the gas-phase dissociation MoCl5(OH) → MoCl4(OH) + Cl / B2GP-PLYP-D3(BJ)//ωB97X-D3(BJ) (remark: not checked against measurements) / BDE at 0 K: 1.57 eV
the gas-phase dissociation In(iPr-fmd)2 → In(iPr-fmd) + iPr-fmd, iPr-fmd: N,N'-diisopropylformamidinato / r²SCAN-D4//ωB97X-D3(BJ) (remark: not checked against measurements) / BDE at 0 K: 1.53 eV
gas-phase dissociation AcOMe → OAc + CH3, parent molecule: methyl acetate / PBE0-D3(BJ)//ωB97X-D3(BJ) (remark: not checked against measurements) / BDE at 0 K: 3.53 eV
gas-phase dissociation SnMe3(SiCl3) → SnMe3 + SiCl3 / B2GP-PLYP-D3(BJ)//ωB97X-D3(BJ) (remark: not checked against measurements) / BDE at 0 K: 3.08 eV
gas-phase W(CO)4(NH3) fragmentation yielding W(CO)4 and NH3 / PBE0-D3(BJ)//ωB97X-D3(BJ) (remark: not checked against measurements) / BDE at 0 K: 1.54 eV
the gas-phase dissociation Ni(MeCp)2 → Ni(MeCp) + MeCp / PBE0-D3(BJ)//ωB97X-D3(BJ) (remark: not checked against measurements) / BDE at 0 K: 3.50 eV
gas-phase dissociation InMe2(NCO) → InMe2 + NCO / PBE0-D3(BJ)//ωB97X-D3(BJ) (remark: not checked against measurements) / BDE at 0 K: 4.11 eV
gas-phase ScCl2(SH) fragmentation yielding ScCl2 and SH / PBE0-D3(BJ)//ωB97X-D3(BJ) (remark: not checked against measurements) / BDE at 0 K: 4.00 eV
gas-phase dissociation ZrCl3(Me-amd) → ZrCl2(Me-amd) + Cl, Me-amd: N,N'-dimethylacetamidinato / r²SCAN-D4//ωB97X-D3(BJ) (remark: not checked against measurements) / BDE at 0 K: 4.79 eV
the gas-phase dissociation BHEt2 → BEt2 + H / ωB97M-V//ωB97X-D3(BJ) (remark: not checked against measurements) / BDE at 0 K: 4.45 eV
gas-phase HfCl2I fragmenting into HfCl2 and atomic iodine / PBE0-D3(BJ)//ωB97X-D3(BJ) (remark: not checked against measurements; includes a large, rough spin-orbit shift) / BDE at 0 K: 3.76 eV
gas-phase SnCl3(OAc) fragmentation yielding SnCl3 and OAc / B2GP-PLYP-D3(BJ)//ωB97X-D3(BJ) (remark: not checked against measurements) / BDE at 0 K: 3.59 eV
the gas-phase dissociation SeO2F2 → SeOF2 + O / r²SCAN-D4//ωB97X-D3(BJ) (remark: not checked against measurements) / BDE at 0 K: 2.25 eV
gas-phase TeHBr fragmenting into TeBr and atomic hydrogen / r²SCAN-D4//ωB97X-D3(BJ) (remark: not checked against measurements) / BDE at 0 K: 2.49 eV
the gas-phase dissociation GaH3(py) → GaH3 + pyridine, py: pyridine / ωB97M-V//ωB97X-D3(BJ) (remark: not checked against measurements) / BDE at 0 K: 0.92 eV
the gas-phase dissociation SiH2Ph → SiHPh + H / PBE0-D3(BJ)//ωB97X-D3(BJ) (remark: not checked against measurements) / BDE at 0 K: 2.87 eV